Computed values

r²SCAN+rVV10 predicts that the etch step (*O)3Zr(OH) + HCl(g) → (*O)3ZrCl + H2O(g) (HCl replacing OH; Zr in place of the reacting Si atom) on hydroxylated α-cristobalite SiO2(101) (4.9 OH/nm², single silanols) (lateral cell size: 1.63 nm²) has a slab HOMO energy vs. vacuum before the reaction step of -8.20 eV, an E_LUMO − E_vac of the slab before reaction of -1.87 eV, a highest occupied orbital energy ε_HOMO of the slab relative to E_vac (post-step, any volatile product removed) of -8.27 eV and an E_LUMO of the reacted slab (E_vac = 0, any gas product removed) of -2.16 eV. optB88-vdW//rev-vdW-DF2 gives Ni/Si-terminated NiSi(111) with adsorbed C2 (remark: the same calculation in rev-vdW-DF2 missed its lab check) a formation energy referenced to gas-phase CH4 and H2 of 3.57 eV. r²SCAN on r²SCAN+rVV10 geometries predicts that a Br atom (bonded to Ge of the surface) of reacted Br2 (split into Br (on Ge) and Br (on Si)) on H-terminated Si0.5Ge0.5(100)-(2×1) (one H per dimer atom) (adsorbed at an areal density of 0.82/nm²) (remark: one random arrangement of the alloy; other products may be lower) has a Bader charge on Br in the ground state of -0.48 e, a final-state Bader charge of Br, including the core-hole charge of 0.14 e and an increase in the adsorbate's Bader electron population with the core hole (an overestimate of the charge transfer) of 0.35. HSE06 on r²SCAN geometries predicts that an O atom (bonded to 1 In, 2 Ga and 1 Zn; 2.91 Å from the defect) at interstitial H (charge -1; as H on metal; nearest metals Ga at 1.6 Å, Ga at 2.4 Å, Zn at 2.4 Å, Ga at 2.8 Å and Zn at 2.9 Å) in a-InGaZnO (In:Ga:Zn = 1:3:2) (remark: such values missed their lab check; a learned potential made the glass; usually not the lowest form at this charge; includes a lasting rearrangement of the glass) has a ¹⁷O C_Q of 3.21 MHz. r²SCAN + Boltzmann transport gives the Al-terminated (111) surface of CsCl-type NiAl with one Cl adatom per supercell (cell cross-section parallel to the surface: 128 Å²) (remark: this method missed its lab check on pure metals) a diffuse scattering fraction 1 - p (0 for specular scattering) of 0.732, a Δρ·d per surface, thick-film limit of 11.55 μΩ cm nm, a diffuse scattering cross-section per defect, σ_diff of -5.6 Å² and a resistivity-thickness product increment from surface defects, per unit areal density (1 nm⁻²), referenced to the clean surface of -0.88 μΩ cm nm. DFT (r2SCAN) predicts that a-In-Ga-Zn-O (In:Ga:Zn = 2:1:3) containing an H_i defect (H in a hydroxyl, charge state q = -1, hydroxyl O attached to Ga at 1.89 Å and to Zn at 1.95 Å, next O 1.7 Å from this H) (remark: a learned potential made the glass; this method's wavenumbers just missed their lab check) has a harmonic O-H stretching frequency of 3260 cm⁻¹, a d_O-H of 0.985 Å and a net charge on H by Bader partitioning of 0.61 e. DFT (r2SCAN) predicts that an O atom (neighbours Ga at 1.91 Å (which has 4 O), Ga at 2.01 Å (4 O), Zn at 2.07 Å (5 O), In at 2.16 Å (5 O); 2.56 Å from the defect) at an O vacancy holding one H (charge +1; as H on metal; the missing O was bonded to 3 In and 1 Ga; nearest metals Ga at 1.9 Å, In at 2.2 Å, In at 2.4 Å, In at 2.6 Å and Ga at 3.6 Å) in a-InGaZnO4 (remark: such values missed their lab check; a learned potential made the glass) has a ¹⁷O C_Q of -1.97 MHz and an electric-field-gradient (EFG) asymmetry η of 0.72. r²SCAN+rVV10 predicts that O/Cu(100) (single adatom) has a nearest Cu neighbor distance in the transition-state geometry of the most favorable hop of 1.80 Å, a height h at the TS of the most favorable hop, above the top atom of the clean surface of 1.30 Å, a Bader charge at the saddle point of the lowest-barrier hop of -0.96 e and a Hirshfeld spin moment (absolute value) of the diffusing adatom at the top of the lowest hopping barrier of 0.00 μB.